First-principles data

1. YScCu2O4 (space group P-3m1): LDA+U (remark: doubtful) effective mass of electrons 0.64 m_e
2. rhombohedral MgCdZn2Te4 (space group R3m): r2SCAN+D3(BJ) effective mass of electrons 0.13 m_e
3. NaSrTeI (space group R3m): DFT (r2SCAN) effective mass of electrons 0.53 m_e
4. InGa6P7 (space group R3m): r2SCAN+D4 (remark: doubtful) effective mass of electrons 0.21 m_e